Computed values

the reactant complex of the gas-phase protolysis Rh(C2H4)2(acac) + PH3 → Rh(C2H4)2(PH2) + Hacac (singlet; Hacac: acetylacetone (enol), acac: acetylacetonate) was studied in ωB97X-D3(BJ), where its d(Rh–O) for the bond broken by the reaction equals 2.06 Å, its MBO of the Rh–O bond that breaks in the reaction equals 0.76, its d(H–P) for the bond broken by the reaction equals 1.41 Å, its MBO of the H–P bond that breaks in the reaction equals 0.94, its r(Rh–P) for the bond made in the reaction equals 2.18 Å and its Mayer bond order of the new Rh–P bond made by the reaction equals 0.95.
Within ωB97X-D3(BJ), the gas-phase protolysis RhCl(CO)2 + CH3C(O)OH → Rh(CH3C(O)O)(CO)2 + HCl is found to have a newly formed Rh–O bond distance in product 1 of 2.09 Å, a Mayer bond order between the newly bonded Rh and O atoms in the first product of 0.86, a Rh Hirshfeld charge (first product) of 0.27 e, a d(H–Cl) of the new bond in the second product of 1.28 Å and a second-product Mayer bond order for the newly created H–Cl bond of 0.99.
Within ωB97X-D3(BJ), the product complex of the gas-phase ligand exchange Rh(acac)(cod) + AlH(CH3)2 → RhH(cod) + Al(acac)(CH3)2 (singlet; acac: acetylacetonate, cod: 1,5-cyclooctadiene) is found to have a d(Rh–O) for the bond broken by the reaction of 3.34 Å, a MBO of the Rh–O bond that breaks in the reaction of 0.00, a d(Al–H) for the bond broken by the reaction of 1.89 Å, a MBO of the Al–H bond that breaks in the reaction of 0.33, a r(Rh–H) for the bond made in the reaction of 1.64 Å and a Mayer bond order of the new Rh–H bond made by the reaction of 0.64.
Within ωB97X-D3(BJ), the gas-phase protolysis Rh(hfac)(CO)2 + (CH3)3CNH2 → Rh((CH3)3CNH)(CO)2 + Hhfac (Hhfac: hexafluoroacetylacetone (enol), hfac: hexafluoroacetylacetonate) is found to have a bond length r(Rh–O) (reactant 1, reacting bond) of 2.05 Å, a first-reactant Mayer bond order for the Rh–O bond that undergoes reaction of 0.74, a Hirshfeld charge q_Rh in reactant 1 of 0.25 e, a H–N bond length (reacting bond, second reactant) of 1.02 Å and a Mayer's bond order for the reacting hydrogen-nitrogen bond in the second-listed reactant of 0.99.